With LAK on r²SCAN geometries, we obtain for an O atom (bonded to 2 Ga and 1 Zn at 1.85 to 2.00 Å) in low-density amorphous InGaZnO4 (4.75 g/cm³) (pristine structure from quench run 6) (remark: such values missed their lab check; a learned potential made the glass) a NQCC C_Q for ¹⁷O of 4.45 MHz.